{"compound": "Mg2ZrS2O2", "space_group": "Cm", "method": "r2SCAN+D3(BJ)-ATM", "remark": "doubtful: it includes the strain energy of another functional's geometry", "mixing enthalpy with respect to C2/m Mg2ZrO4 and C2/m Mg2ZrS4 [meV per atom]": 85.22}